{"compound": "HfNbV2O8", "space_group": "C2/m", "system": "biaxially strained by +2.4% in the (100) plane", "method": "PET-OMat-S (machine-learned potential)", "energy relative to the unstrained cell [meV/atom]": 11.54, "mean in-plane stress, positive in tension [GPa]": 6.597}